{"compound": "In3SbSe2", "space_group": "No. 139", "system": "+0.8% uniaxial strain along [110]", "method": "r²SCAN", "volume [Å³/atom]": 26.3}
{"compound": "CsSnFBr2", "space_group": "P21/m", "system": "at 3 GPa", "method": "GGA-PBEsol", "calculated band gap [eV]": 2.72}
{"compound": "Ba4CaTe5 (barium calcium telluride)", "space_group": "No. 166", "method": "HSE", "volume [Å³/atom]": 41.3}
{"compound": "AlB4N5", "space_group": "No. 160", "system": "at 10 GPa", "method": "GFN1-xTB (tight binding)", "volume [Å³/atom]": 6.7}
{"compound": "wolframite-type GaTaO4", "system": "+1% uniaxial strain along [100], other dimensions held", "method": "r²SCAN", "lowest optical phonon at the zone centre (negative if imaginary) [cm⁻¹]": 114.4, "mean electronic relative permittivity": 4.633, "long-wavelength refractive index (mean over directions)": 2.152}
{"compound": "SrLuAgSe3 (strontium lutetium silver selenide)", "space_group": "No. 12", "method": "GGA-PBEsol", "mean electron effective mass [m_e]": 0.36}
{"compound": "pyrochlore Lu2V2O7", "system": "+1.2% uniaxial strain along [110]", "method": "r²SCAN+D3(BJ)", "net magnetic moment [μB/atom]": 0.18, "lab value": "unstrained Lu2V2O7 (pyrochlore, Fd-3m): saturation moment per atom = 0.169 μB (4.2 K)"}
{"compound": "W4AlGa", "space_group": "Cmmm", "method": "HSE", "remark": "doubtful: the average over energy may be far from the value at the Fermi level itself, and can even change the other way", "density of states within about 0.4 eV of the Fermi level [states/eV per atom]": 0.522}